Simulation summary

1. baddeleyite-type hafnium dioxide, pair made of lanthanum replacing hafnium and an oxygen vacancy defect, O site surrounded by 3 Hf atoms averaging 2.08 Å away, m_tot(q = -1) = 0 μB, m_tot(q = -2) = 1 μB: DD-r2SCAN + one-dimensional multiphonon theory with HSE06 coupling (remark: such values missed their lab check badly, and real capture can be far faster) direct multiphonon-emission cross section for conduction-band electron capture at room temperature, q = -1 1.6e-16 cm²
2. β-Si3N4 in P63/m, Ta on Si's site, net spin 0 μB at charge -1 and 1 μB at charge -2: HISS + one-dimensional multiphonon theory with HSE06 coupling (remark: the spin is unsure; other routes probably dominate; such values missed their lab check badly, and real capture can be far faster) direct multiphonon-emission cross section for conduction-band electron capture at room temperature, q = -1 2.5e-20 cm²
3. wurtzite GaN in P63mc, interstitial Co, net spin 3 μB at charge +2 and 2 μB at charge +1: HSE06 + one-dimensional multiphonon theory (remark: other routes probably dominate; depends on where the coupling is taken; such values missed their lab check badly, and real capture can be far faster) hole trapping cross-section at room temperature, direct multiphonon mechanism, trap charge +1 before capture 6.7e-22 cm², hole trapping cross-section at 150 K, direct multiphonon mechanism, trap charge +1 before capture 9.1e-23 cm², hole trapping cross-section at 450 K, direct multiphonon mechanism, trap charge +1 before capture 2e-21 cm², direct multiphonon hole capture coefficient at room temperature for the defect in charge state +1 6.7e-15 cm³/s, activation energy of the hole capture cross section near 300 K for charge state +1 0.07 eV
4. 4H-carborundum, oxygen at an interstitial site, total magnetic moment 1 μB for q = -1 and 0 μB for q = -2, metastable configuration at q = -1: DD-r2SCAN + one-dimensional multiphonon theory with HSE06 coupling (remark: one charge is never the lowest (negative U); the carrier changes its orbital on the way; such values missed their lab check badly, and real capture can be far faster) direct multiphonon-emission cross section for conduction-band electron capture at room temperature, q = -1 1.5e-21 cm²
5. monoclinic indium gallium zinc oxide in P2/m, pair made of an oxygen vacancy defect and an oxygen vacancy defect, cation-ordered structure, O site coordinated by 1 Ga + 3 In (mean distance 2.15 Å) and O site coordinated by 1 Ga + 3 In (mean distance 2.15 Å), total magnetic moment 1 μB for q = +3 and 0 μB for q = +2: HISS + one-dimensional multiphonon theory with HSE06 coupling (remark: one charge is never the lowest (negative U); an unsure charge correction; from an extrapolated curve; near or past the s-wave limit, so it only shows fast capture; such values missed their lab check badly, and real capture can be far faster) direct multiphonon-emission cross section for conduction-band electron capture at room temperature, q = +3 1e-14 cm²